DFT-r2SCAN gives AuSe (gold monoselenide) (space group C2/c, monoclinic) a reflectivity (450 nm) of 42 %, a reflectivity (550 nm) of 46 %, a reflectivity (633 nm) of 52 % and a reflectivity (650 nm) of 53 %.
DFT-r2SCAN gives Li3CmAs2 (space group P-3m1) a reflectivity (450 nm) of 34 %, a reflectivity (550 nm) of 40 %, a reflectivity (633 nm) of 39 % and a reflectivity (650 nm) of 39 %.
DFT-r2SCAN gives Sr2Zn3GaGe4 (space group P-4m2, tetragonal) a reflectivity (450 nm) of 54 %, a reflectivity (550 nm) of 53 %, a reflectivity (633 nm) of 55 % and a reflectivity (650 nm) of 54 %.
DFT-r2SCAN predicts that LaRu2Ga2C (space group P4/mmm, tetragonal) has a reflectivity (450 nm) of 42 %, a reflectivity (550 nm) of 47 %, a reflectivity (633 nm) of 48 % and a reflectivity (650 nm) of 50 %.
DFT-r2SCAN gives BaMgGa3 (space group Cmcm) a reflectivity (450 nm) of 54 %, a reflectivity (550 nm) of 48 %, a reflectivity (633 nm) of 50 % and a reflectivity (650 nm) of 50 %.
DFT-r2SCAN gives WFe2 (space group P63/mmc, hexagonal) a reflectivity (450 nm) of 57 %, a reflectivity (550 nm) of 60 %, a reflectivity (633 nm) of 59 % and a reflectivity (650 nm) of 59 %.
DFT-r2SCAN predicts that CaRh4Sb12 (space group Im-3, cubic) has a reflectivity (450 nm) of 59 %, a reflectivity (550 nm) of 55 %, a reflectivity (633 nm) of 54 % and a reflectivity (650 nm) of 54 %.
DFT-r2SCAN gives Ca2Ni6AlSi (space group R-3, rhombohedral) a reflectivity (450 nm) of 52 %, a reflectivity (550 nm) of 56 %, a reflectivity (633 nm) of 56 % and a reflectivity (650 nm) of 56 %.